Computed values

When orthorhombic Cs2CoAs2 (cesium cobalt arsenide) (Amm2) is calculated with r2SCAN+rVV10, the atomic volume is 31.4 Å³/atom.